DFT results

Formula  Symmetry  Theory  Result
rubidium zinc arsenide Rb4Zn7As7  Cmcm, #63  r²SCAN+rVV10  plasma frequency 1.93 eV; rms Fermi velocity 5.97 ×10⁵ m/s; resistivity times mean free path 83.0 ×10⁻¹⁶ Ω m²; lowest plasma frequency 0.14 eV; highest plasma frequency 3.30 eV; resistivity times mean free path along best axis 29.1 ×10⁻¹⁶ Ω m²
barium silver zinc germanide BaAgZnGe2  I-4m2, #119  DFT (r2SCAN)  colour CIELAB (L*) 74; colour CIELAB (a*) -1; colour CIELAB (b*) -1; colour CIELAB (C*) 1
MgZrPt  Pnma  DFT (r2SCAN)  absorption of a small sphere in water (400 to 700 nm) 19 μm²/μm³; absorption of a small sphere in water (700 to 1350 nm) 5.1 μm²/μm³
La-Pd-Zn compound La5Pd5Zn2  C2/m, #12  DFT (r2SCAN)  colour CIELAB (L*) 75; colour CIELAB (a*) 5; colour CIELAB (b*) 7; colour CIELAB (C*) 9
Y-Mg-Pt compound YMg3Pt12  P4/mmm, #123  DFT (r2SCAN)  plasma frequency 4.71 eV; rms Fermi velocity 3.86 ×10⁵ m/s; resistivity times mean free path 9.56 ×10⁻¹⁶ Ω m²; lowest plasma frequency 3.85 eV; highest plasma frequency 5.09 eV; resistivity times mean free path along best axis 8.34 ×10⁻¹⁶ Ω m²
mercury zinc iodide HgZnI2  Cmme, #67  r²SCAN+rVV10  electron density of states mass 0.40 m_e; effective density of conduction states at 300 K 6.3e+18 per cm³; distance to the next conduction band 0.93 eV; hole mass 0.86 m_e; hole density of states mass 1.7 m_e; effective density of valence states at 300 K 5.6e+19 per cm³
Y-Ru-Cu compound Y2RuCu  P4/mmm, #123  DFT (r2SCAN)  elastic constant (C11) 169 GPa; elastic constant (C12) 52.6 GPa; elastic constant (C13) 59.8 GPa; elastic constant (C33) 132 GPa; elastic constant (C44) 38.1 GPa; elastic constant (C66) 25.7 GPa
strontium hafnium antimonide SrHfSb2  R-3m, #166  r²SCAN+rVV10  shear modulus 34.9 GPa; Young's modulus 87.4 GPa; Poisson ratio 0.25; density 7.14 g/cm³; hydrostatic bulk modulus 58.8 GPa; universal anisotropy index 1.6
Cs3KPo2O6  P-3m1, #164  r²SCAN+rVV10  field gradient Vzz (K) -1.02 ×10²¹ V/m²; field gradient's asymmetry (K) 0.00; quadrupole coupling size (K) 1.49 MHz; highest NQR line (K) 0.747 MHz; field gradient Vzz (Po) -62.1 ×10²¹ V/m²; field gradient's asymmetry (Po) 0.00
calcium hafnium iridium oxide CaHfIrO6  P-31c, #163  DFT (r2SCAN)  bulk modulus 107 GPa
Co6OF11  P1, #1  r²SCAN+U  other spins edge below the valence band top 0.08 eV; other spins edge above the conduction band bottom 2.06 eV
Mg-Ag-Ga compound Mg5Ag4Ga  P4/mmm, #123  DFT (r2SCAN)  field gradient Vzz (Ga) -1.43 ×10²¹ V/m²; field gradient's asymmetry (Ga) 0.00; quadrupole coupling size (Ga) 5.93 MHz; highest NQR line (Ga) 2.96 MHz
calcium manganese arsenide Ca2MnAs2  Ibam, #72  DFT (r2SCAN)  distance to the next valence band of its spin 0.07 eV
Sr2YCu2NiO7  Ima2  r²SCAN+U  nearest neighbours (Ni–O) 1.85 Å; nearest neighbours (Cu–O) 1.92 Å; nearest neighbours (Y–O) 2.36 Å; nearest neighbours (Sr–O) 2.41 Å
Au4Sn2GeBi  I4/mmm, #139  DFT (r2SCAN)  states at the Fermi level per eV per atom of its element (Au 5d) 0.10; states at the Fermi level per eV per atom of its element (Sn 5s) 0.081; states at the Fermi level per eV per atom of its element (Sn 5p) 0.59; states at the Fermi level per eV per atom of its element (Ge 4s) 0.049; states at the Fermi level per eV per atom of its element (Ge 4p) 0.68; states at the Fermi level per eV per atom of its element (Bi 6s) 0.033
Rh-Ir-Pt compound Rh5IrPt2  I4/mmm, #139  DFT (r2SCAN)  mean Bader charge (Rh) 0.11 e; mean Bader charge (Ir) -0.12 e; mean Bader charge (Pt) -0.23 e